DFT results

formula; symmetry; case; theory; remark; result
rhombohedral BaTiO3; R3m; Er on Ti's site, with chemical potentials relative to the elements of 0 eV for Er and 0 eV for Ti; r2SCAN with HSE06 band edges; "the guest's 4f shell is frozen; not checked against measurements"; "E_form at the VBM (q = +1) 1.86 eV; E_form at the VBM (q = -1) 2.84 eV; defect formation energy E^f for a mid-gap Fermi level 0.86 eV"
unfunctionalized AlN(10-10); -; ordered monolayer of the phosphonic acid C12H11O3P (R-PO(OH)2 → RPO3H* + H*, R = biphenyl-4-yl, H* on a surface anion), Γ = 2.59 molecules nm⁻², 2/cell; r2SCAN+rVV10 on rev-vdW-DF2 geometries; "this kind of calculation missed its lab check; such changes were mostly too negative; protons moved, so the layer isn't quite the equation's product"; WF shift vs. uncoated substrate (flat-band vacuum-level step) 1.56 eV
m-zirconium dioxide; -; native Zr interstitial (Zrᵢ), overall spin moment 1 μB when the defect charge is +3, 0 μB when it is +2; r2SCAN meta-GGA; this method missed its lab check; "ε(3+/2+) − E_v 2.85 eV; E_c − ε(3+/2+) 1.30 eV"
SiHCl₂NH₂ + NH₃ → SiCl₂(NH₂)₂ + H₂ (gas-phase protonolysis); -; -; ωB97M-V//ωB97X-D3(BJ); this method missed its lab check on activation energies; enthalpy of the singlet transition state relative to the separated reactants at 298 K 125.2 kJ mol⁻¹